Calculated properties

compound  symmetry  case  theory  remark  result
NbRu  P4/mmm, no. 123  +1% uniaxial deformation along [110]  r²SCAN  -  mean density of states in a window of roughly ±0.2 eV centred on E$_F$ 1.070 states/eV per atom; mean Fermi velocity ⟨v$_F$⟩ 4.930 10⁵ m/s
LiMg  P$\bar{6}$m2, no. 187  using the LiCd cell parameters  r²SCAN  -  mean density of states in a window of roughly ±0.2 eV centred on E$_F$ 0.451 states/eV per atom; mean Fermi velocity ⟨v$_F$⟩ 8.690 10⁵ m/s
HfPdSe$_4$  P2/m, no. 10  (100) biaxial strain, ε = +3%  rev-vdW-DF2  doubtful  mean density of states in a window of roughly ±0.2 eV centred on E$_F$ 0.266 states/eV per atom
BaRu$_2$P$_2$  I4/mmm, no. 139  -  revPBE  -  mean density of states in a window of roughly ±0.2 eV centred on E$_F$ 0.346 states/eV per atom
dimolybdenum nitride  R$\bar{3}$m, no. 166  -  PBEsol  -  mean density of states in a window of roughly ±0.2 eV centred on E$_F$ 0.561 states/eV per atom; mean Fermi velocity ⟨v$_F$⟩ 4.150 10⁵ m/s
ScZrRu3Ni3  P-4m2  +1.6% uniaxial strain along [110]  PBEsol  -  mean density of states in a window of roughly ±0.2 eV centred on E$_F$ 1.001 states/eV per atom; strain energy E$_s$ 2.142 meV per atom; σ$_{uniaxial}$ (tensile > 0) 3.257 GPa
Al$_2$NP  P$\bar{3}$m1, no. 164  -  r²SCAN  -  mean density of states in a window of roughly ±0.2 eV centred on E$_F$ 0.278 states/eV per atom; mean Fermi velocity ⟨v$_F$⟩ 10.48 10⁵ m/s
Ba2TiMoO6  #225  -  optB88-vdW  -  mean density of states in a window of roughly ±0.2 eV centred on E$_F$ 0.355 states/eV per atom